cyclo[C(CHCH3)CHCHCHCH] adsorbed on Si-terminated CoSi2(111); detailed balance with unit sticking on optB88-vdW//rev-vdW-DF2 (remark: the same calculation in rev-vdW-DF2 missed its lab check on binding energies); log10 of the desorption rate constant in s⁻¹ (200 °C): 2.3; log10 of the desorption rate constant in s⁻¹ (300 °C): 5.1; log10 of the desorption rate constant in s⁻¹ (400 °C): 7.1
reaction W(CO)$_{3}$⁺(g) → W(CO)$_{2}$⁺(g) + CO(g); ωB97M-V//ωB97X-D3(BJ) (remark: not checked against measurements; unsure, as CCSD(T) disagrees; a ground state's spin is unsure); dissociation energy at 0 K: 1.93 eV